- Rb2GdThO3N (Pm): r2SCAN+rVV10 bulk modulus B0 83 GPa
- TaV26N27 (P-6m2): DFT-r2SCAN magnetic moment per atom 0.0 Bohr magnetons per atom
- Ca3TeO6 (P21/c), (1 1 -1) slab: DFT-r2SCAN surface energy per unit area 1.3 J/m2
- beta-Li3VO4, (0 1 0) slab: HSE06, with the vacuum from r2SCAN+rVV10 E_vac − E_CBM (HSE06, most stable face) 1.75 eV
- ordered Sr8BiZr1.5Ti5.5O24 (P1): r2SCANh calculated band gap including spin-orbit coupling 2.42 eV, density 5.51 g/cc, signed distance to the hull of all other phases (positive above) 37 meV/atom
- In3W4Se11 (P3), (0001) slab: r2SCAN+rVV10 surface energy per unit area 0.2 J/m2
- V3Pd22In7 (Cmmm): DFT-r2SCAN heat of formation -0.4 eV atom⁻¹
- coesite (SiO2) (C2/c): DFT-r2SCAN bulk modulus B0 105 GPa; vs measured: bulk modulus 101 GPa (coesite)
- Zr3C2 (Fddd): DFT-r2SCAN bulk modulus B0 162 GPa
- AgScTe2 (P3m1): HSE06 with spin-orbit coupling offset of the lowest direct bandgap above the fundamental bandgap (HSE06 hybrid functional with spin–orbit interaction) 0.55 eV, HSE06 band gap reduction due to spin-orbit coupling 0.31 eV
- orthorhombic perovskite ZnGeO3: r2SCANh calculated bandgap 3.9 eV
- Ac2Si2Se7 (P21/c): DFT-r2SCAN bulk modulus B0 29 GPa
- CaInI3 (Pnma): DFT-HSE06 calculated minimum vertical gap between the valence and conduction bands 3.64 eV, calculated band gap including spin-orbit coupling 3.53 eV, density 4.29 g/cc, signed distance to the hull of all other phases (positive above) 28 meV/atom
- ReN2H (P63mc): DFT-HSE06 calculated bandgap 0.5 eV
- Ba2Sn3O8 (C2/m): DFT-r2SCAN density 5.97 g/cc, signed distance to the hull of all other phases (positive above) 44 meV/atom, cohesive energy per atom 5.06 eV atom⁻¹
- RhPO4 (Cmcm): TASK calculated bandgap 1.0 eV
- Sc4AlN3 (Pmmn): DFT-r2SCAN V/N 14 A^3/atom
- FeSn22SbO48 (Cmm2): DFT-r2SCAN heat of formation -1.8 eV atom⁻¹
- Li2BeGaAlS5 (C2): r2SCAN+rVV10 magnetic moment per atom 0.0 Bohr magnetons per atom
- CaLaPt4 (F-43m), face: (1 0 0): r2SCAN, with faces that a learned potential relaxed and DFT didn't 5 nm particle formation energy from slabs optimized with a machine learning potential rather than DFT -0.848 eV atom⁻¹
- Cu3VTe4 (P-42m): r2SCAN+rVV10 minimum site-exchange energy of two unlike atoms 0.85 eV
- MnCo5Pt4 (C2), transition: Curie: r2SCAN disordered spins Curie temperature TC in the mean-field approximation from the spin-disordered state 1435 K
- BaAg2SiS4 (I-42m): DFT-HSE06 V/N 23 A^3/atom
- Ba4Ni3Cr(P2O7)4 (P1): r2SCAN+U V/N 14 A^3/atom